Computed values

DFT (r2SCAN) gives a Zn atom (bonded to 3 O; to 4 O without the defect; 2.60 Å from the defect) at an O vacancy (charge 0; the missing O was bonded to 1 In, 1 Ga and 1 Zn; nearest metals In at 1.4 Å, Ga at 1.4 Å, Zn at 2.6 Å, Zn at 3.4 Å and Zn at 3.5 Å) in low-density a-InGaZnO<sub>4</sub> model with ρ = 5.24 g·cm⁻³ (remark: such values missed their lab check; a learned potential made the glass) a quadrupole coupling C_Q of ⁶⁷Zn of 54.5 MHz and a field-gradient asymmetry η of 0.13.

LAK on r2SCAN geometries gives a Zn atom (bonded to 4 O; 4.00 Å from the defect) at an O vacancy holding two H (charge 0; as two H on metals; the missing O was bonded to 2 In and 2 Zn; nearest metals Zn at 1.9 Å, Zn at 2.3 Å, In at 2.4 Å, In at 2.6 Å and Zn at 2.7 Å) in amorphous In-Zn oxide (In:Zn = 1:3) (remark: such values missed their lab check; a learned potential made the glass; includes a lasting rearrangement of the glass) a quadrupole coupling C_Q of ⁶⁷Zn of 14.1 MHz.

HSE06 on r2SCAN geometries gives a Zn atom (bonded to 5 O at 1.98 to 2.31 Å) in amorphous phase of In-Ga-Zn-O with 1:1:2 cation stoichiometry (defect-free, quenched sample 3) (remark: such values missed their lab check; a learned potential made the glass) a quadrupole coupling C_Q of ⁶⁷Zn of -13.6 MHz.

HSE06 on r2SCAN geometries gives a Zn atom (bonded to 4 O at 1.88 to 2.12 Å) in gallium zinc oxide (amorphous, 1 Ga per 5 Zn) (defect-free, quenched sample 2) (remark: such values missed their lab check; a learned potential made the glass; the sign means little, as η is near 1) a quadrupole coupling C_Q of ⁶⁷Zn of -33.3 MHz.